Simulation summary

Task: estimate the GGA-PBEsol result for the (001) face of orthorhombic strontium peroxide (Immm, no. 71) (9.7 Å film).
Answer: surface energy γ 0.68 J/m^2

Q: What does HSEsol give for the (110) face of tetragonal In3Ga2Te5 (I4/mmm, no. 139) (12.1 Å film) (remark: doubtful: it includes the strain energy of another functional's geometry)?
A: The surface energy γ is 0.27 J/m^2.

Q: What does r²SCAN give for the (110) face of cubic polonium (Pm-3m, no. 221) (11.7 Å film)?
A: The surface energy γ is 0.29 J/m^2.

Q: What does GGA-PBEsol give for the (110) surface of Ti4AlSb (C2/m) (10.2 Å film)?
A: The surface energy γ is 2.15 J/m^2.

Q: What does r²SCAN give for the (100) face of tetragonal TiVW (P4/nmm, no. 129) (9.3 Å film)?
A: The surface energy γ is 2.61 J/m^2.

Task: estimate the r2SCAN+D4 result for the (100) face of orthorhombic sodium aurate (Cmcm, no. 63) (3.6 Å film).
Answer: surface energy γ 0.32 J/m^2

Task: estimate the MEAM (force field) result for the (001) face of triclinic Ni2Cu13 (P-1, no. 2) (13.9 Å film).
Answer: surface energy γ 1.64 J/m^2

Q: What does MACE-MPA-0 (machine-learned potential) give for the (100) surface of WRhPtNi (I-4m2) (7.6 Å film)?
A: The surface energy γ is 2.51 J/m^2.

Q: What does HSE give for the (110) surface of AuZn4Ga (P4/mmm) (7.3 Å film) (remark: doubtful: it includes the strain energy of another functional's geometry)?
A: The surface energy γ is 0.43 J/m^2.

Task: estimate the GGA-PBEsol result for the (100) face of tetragonal LaIrRhAs2 (P4/nmm, no. 129) (8.6 Å film).
Answer: surface energy γ 1.17 J/m^2

Task: estimate the PET-OMat-S (machine-learned potential) result for the (010) face of orthorhombic MoCr (Cmmm, no. 65) (12.8 Å film).
Answer: surface energy γ 2.70 J/m^2

Task: estimate the PET-OMat-S (machine-learned potential) result for the (11-20) face of trigonal Ta2V2CN3 (P3m1, no. 156) (6.2 Å film).
Answer: surface energy γ 1.36 J/m^2